Computed values

## Sn2Ge3Si3 (space group #38)
r2SCAN results
V/N: 24.6 Å3/atom

## stannite Cu2ZnGeSe4 (space group I-42m), -2.4% uniaxial strain along [100]
r2SCAN results
lowest optical phonon frequency at Γ (imaginary shown as negative): 62.10 cm-1

## PdCuAsSe (space group #129)
SCAN results
DOS within ~0.2 eV of E_F: 0.308 states/eV per atom

## La2MnO2 (space group #139)
r2SCAN results
remark: not the ground state; doubtful: it relaxed to a cell whose proportions differ from the given one's by over 8%
elastic stiffness c13: 28.19 GPa
elastic stiffness c33: 49.05 GPa
elastic stiffness c44: 19.58 GPa
largest local spin magnetic moment μ_spin: 5.360 μB
polycrystalline Poisson's ratio ν (Hill average): 0.253
aggregate compressional wave velocity V_P: 4.001 km/s

## MoNiAl2 (space group Fm-3m), +2% biaxial strain in the (001) plane
LDA results
remark: without LO-TO splitting
highest phonon wavenumber at q = 0 (without LO–TO splitting): 331 cm-1

## BSe (space group Fmm2)
vdW-DF3-opt2 results
remark: doubtful: it includes the strain energy of another functional's geometry
energy relative to the R-3m phase: 18.74 meV/atom

## VAl (space group #51)
r2SCAN-L results
formation enthalpy: -0.25 eV atom⁻¹

## HgMg3SeTe3 (space group #156)
r2SCAN results
CBM effective mass: 0.13 m_e

## Nb2H (space group #12)
rev-vdW-DF2 results
V/N: 12.8 Å3/atom

## Ba3Hg2Cd2As4 (space group #164)
PBEsol+D3(BJ) results
calculated band gap: 0.00 eV

## Mo2Ru3Ag2Rh (space group #38), in the unit cell of Mo2Ru3Ir2Rh
r2SCAN results
resistivity ρ at 300 K: 23.0 μΩ cm

## KCuO (space group #139)
r2SCAN results
remark: without LO-TO splitting
highest phonon wavenumber at q = 0 (without LO–TO splitting): 608 cm-1

## KNaS (space group #194)
MACE-MPA-0 (machine-learned potential) results
G_VRH: 15.53 GPa
aggregate Young's modulus Y (VRH): 38.11 GPa
elastic stiffness c11: 56.46 GPa
elastic stiffness c12: 21.75 GPa
elastic stiffness c13: 13.14 GPa
elastic stiffness c33: 23.74 GPa

## ZrAu4Zn3 (space group #123)
PBEsol results
remark: without LO-TO splitting
highest phonon wavenumber at q = 0 (without LO–TO splitting): 184 cm-1

## KCu3Se2 (space group #164)
PBEsol results
remark: doubtful: two programs disagree under PBEsol
calculated band gap: 1.03 eV

## HfVInC (space group P-3m1), on the lattice of TiVInC
PBEsol results
300 K lattice-scattering resistivity in the basal plane: 27.63 μΩ cm
phonon-limited resistivity along the c axis at 300 K: 63.19 μΩ cm
electron-phonon coupling parameter: 0.242
300 K electron mean free path: 8.471 nm